Simulation summary

monoclinic HfO2 (P21/c), Mg on Hf's site, charge -2, atom: Hf with 7 O at 2.00 to 2.30 Å, 3.2 Å from the defect / HSE06 ΔSCF on r2SCAN geometries (remark: such values missed their lab check, which had only other elements; the frozen core may make Hf's shifts 10 to 20% too large) / Hf 4f binding energy shift with respect to the pristine bulk -0.59 eV
HfO₂ (orthorhombic, (100) orientation) on SiO₂ (amorphous), Hf atom (bonded to 7 O at 2.03 to 2.24 Å; 6.3 Å into the orthorhombic HfO2 from the interface) in a stack / PBEsol ΔSCF on HSE06 geometries (remark: atoms' shifts narrowly missed their lab check; one small model of the interface; the frozen core made Hf's shifts 21% too large in test molecules) / Hf 4f core-level shift (CLS) from the average BE inside the orthorhombic HfO₂ layer 0.07 eV / initial-state part of the Hf 4f shift (relative to the mean line inside the orthorhombic HfO2) 0.08 eV / final-state (screening) part of the Hf 4f shift (relative to the mean line inside the orthorhombic HfO2) -0.01 eV